Calculated properties

With DFT-HSE06, we obtain for missing O atom near the interface of amorphous La₂O₃ with amorphous HfO₂ (2.3 Å from interface 1 in a-La₂O₃, coordinated by 4 La) (remark: one site in one model; a metastable level; the glass itself may hold the carrier; includes a wider rearrangement of the stack; this method missed its lab check; includes rebonding) a vertical charge transition level above the VBM of amorphous La₂O₃ (charge +1 → 0) of 4.85 eV, an E_relax after vertical transition (+1 → 0) of 1.11 eV, a vertical charge transition level above the VBM of amorphous La₂O₃ (charge 0 → +1) of 3.01 eV, an E_relax after vertical transition (0 → +1) of 0.73 eV and a mass-weighted atomic displacement on charge capture or emission, ΔQ (+1/0) of 16.9 amu^½ Å.